Calculated properties

According to rev-vdW-DF2, Ta(N(CH3)2)4(NH2) adsorbed on N-terminated ε-TaN(10-11) (remark: some starts fell apart, so it may be short-lived) has an adsorbate net charge from Bader charge analysis of -0.30 e, a work function change upon adsorption at one adsorbate per 1.96 nm² of -1.08 eV and a highest harmonic vibrational frequency of the adsorbate of 3403 1/cm.
According to rev-vdW-DF2, surface-bound CNH$_{2}$ on silicon-terminated NbSi$_{2}$(10$\bar{1}$2) (remark: the surface itself rearranges) has an adsorbate net charge from Bader charge analysis of -1.23 e, a work function change upon adsorption at one adsorbate per 1.53 nm² of -0.42 eV and a highest harmonic vibrational frequency of the adsorbate of 3414 1/cm.
According to rev-vdW-DF2, atomic O adsorbate/Mo(110) system has an adsorbate net charge from Bader charge analysis of -1.08 e, a work function change upon adsorption at one adsorbate per 1.12 nm² of 0.03 eV and a highest harmonic vibrational frequency of the adsorbate of 484 1/cm.
At the rev-vdW-DF2 level, Al(CH3)F adsorbed on Ru(0001) (remark: some starts fell apart, so it may be short-lived) shows an adsorbate net charge from Bader charge analysis of 0.72 e, a work function change upon adsorption at one adsorbate per 1.02 nm² of 0.19 eV and a highest harmonic vibrational frequency of the adsorbate of 2968 1/cm.
According to r2SCAN+rVV10, In(acac)3/hydroxylated α-Al$_{2}$O$_{3}$(0001), bridging OH density 15.3 nm⁻² (not dissociated, surface concentration 0.73E14 cm-2) has a Q$_{Bader}$(adsorbate), net of -0.07 e and a vacuum level shift ΔE$_{vac}$ due to adsorption of -0.17 eV.
At the r2SCAN+rVV10 level, the CH$_{2}$ adsorption complex on Si$_{0.5}$Ge$_{0.5}$(100)-(2x1) at an hydrogen coverage of one atom per dimer atom (not dissociated, surface concentration 0.82E14 cm-2) (remark: one random arrangement of the alloy; at best metastable, as a reacted form is lower in r2SCAN+rVV10; a bond of the surface opens) shows a Q$_{Bader}$(adsorbate), net of -1.03 e, a vacuum level shift ΔE$_{vac}$ due to adsorption of -0.12 eV and an absolute Hirshfeld spin moment of the adsorbate of 0.00 μB.
According to rev-vdW-DF2, the CF$_{3}$C(O)CC(CF$_{3}$)O/Cu(111) adsorption system has an adsorbate net charge from Bader charge analysis of -1.10 e, a work function change upon adsorption at one adsorbate per 1.41 nm² of 0.56 eV and a highest harmonic vibrational frequency of the adsorbate of 1461 1/cm.
According to r2SCAN+rVV10, B$_{2}$H$_{6}$ adsorption on Si(100)-2×1 with a single Cl on each atom of every dimer (not dissociated, surface concentration 0.85E14 cm-2) has a Q$_{Bader}$(adsorbate), net of 0.00 e and a vacuum level shift ΔE$_{vac}$ due to adsorption of -0.02 eV.
According to r2SCAN+rVV10, HfCp2Cl2 adsorbed on amorphous SiO2 with 4.1 F per nm² (coverage 0.69 per nm², intact) (remark: one small patch, and a learned potential made the glass; the surface is metastable, as it has a lower form) has a Q$_{Bader}$(adsorbate), net of 0.04 e and a vacuum level shift ΔE$_{vac}$ due to adsorption of -0.38 eV.
According to rev-vdW-DF2, C$_{2}$H$_{5}$ adsorbed on the (010) surface of NiSi with mixed Ni/Si termination (lattice parameters b < a < c) has an adsorbate net charge from Bader charge analysis of -0.64 e, a work function change upon adsorption at one adsorbate per 1.16 nm² of -0.23 eV and a highest harmonic vibrational frequency of the adsorbate of 2997 1/cm.
At the rev-vdW-DF2 level, the BBB/Ir(211) adsorption system shows an adsorbate net charge from Bader charge analysis of 0.28 e, a work function change upon adsorption at one adsorbate per 1.09 nm² of 0.06 eV and a highest harmonic vibrational frequency of the adsorbate of 1082 1/cm.
According to rev-vdW-DF2, adsorbed O atom on CO-precovered Rh(111), CO precoverage 9.9 × 10¹⁴ cm⁻² (lateral cell area: 1.01 nm²) has an adsorbate net charge from Bader charge analysis of -0.72 e, an adsorption-induced work function change of -0.09 eV and a highest harmonic vibrational frequency of the adsorbate of 499 1/cm.
At the rev-vdW-DF2 level, CNH2 adsorbed on Sc/Si-terminated ScSi(010) (axes c < a < b) (remark: the program warned about an electronic state) shows an adsorbate net charge from Bader charge analysis of -1.69 e, a work function change upon adsorption at one adsorbate per 1.16 nm² of -0.16 eV and a highest harmonic vibrational frequency of the adsorbate of 3378 1/cm.
According to rev-vdW-DF2, adsorbed COOH on the Mo–Si-terminated t-MoSi$_{2}$(110) surface (t = tetragonal) has an adsorbate net charge from Bader charge analysis of -0.82 e, a work function change upon adsorption at one adsorbate per 1.25 nm² of 0.16 eV and a highest harmonic vibrational frequency of the adsorbate of 3621 1/cm.
At the r2SCAN+rVV10 level, HCl adsorbed on bare Al(111) (coverage 0.91 per nm², intact) (remark: at best metastable, as a reacted form is lower in r2SCAN+rVV10; some Bader basins are ill defined) shows a Q$_{Bader}$(adsorbate), net of -0.08 e.
At the rev-vdW-DF2 level, adsorbed Al(CH$_{3}$)$_{2}$ClI on Al-terminated θ-CuAl$_{2}$(001) shows an adsorbate net charge from Bader charge analysis of -0.87 e, a work function change upon adsorption at one adsorbate per 1.46 nm² of 0.19 eV and a highest harmonic vibrational frequency of the adsorbate of 3016 1/cm.
At the r2SCAN+rVV10 level, atomic F adsorbed on fluorinated monoclinic HfO2(-111), with 18.3 F per nm² (coverage of 0.76 × 10¹⁴ cm⁻²) (remark: the surface is metastable, as it has a lower form; a bond of the surface opens) shows a Q$_{Bader}$(adsorbate), net of -0.74 e, a vacuum level shift ΔE$_{vac}$ due to adsorption of -0.19 eV and an absolute Hirshfeld spin moment of the adsorbate of 0.01 μB.
At the rev-vdW-DF2 level, SiFI adsorbed on Si-terminated TiSi$_{2}$(111) (Strukturbericht C54) (remark: some starts fell apart, so it may be short-lived) shows an adsorbate net charge from Bader charge analysis of -0.26 e, a work function change upon adsorption at one adsorbate per 1.36 nm² of 0.20 eV and a highest harmonic vibrational frequency of the adsorbate of 786 1/cm.
According to rev-vdW-DF2, adsorbed CH$_{3}$CH(O)CH$_{2}$N(CH$_{2}$)CH$_{2}$ on the Ni-terminated (100) surface of δ-Ni$_{2}$Si (axis convention b < a < c) has an adsorbate net charge from Bader charge analysis of -0.82 e, a work function change upon adsorption at one adsorbate per 1.05 nm² of -1.09 eV and a highest harmonic vibrational frequency of the adsorbate of 3061 1/cm.
At the r2SCAN+rVV10 level, Ta(NMe2)5 adsorbed on a free monolayer of MoS2 (coverage 0.72 per nm², intact) shows a Q$_{Bader}$(adsorbate), net of 0.04 e and a vacuum level shift ΔE$_{vac}$ due to adsorption of -0.45 eV.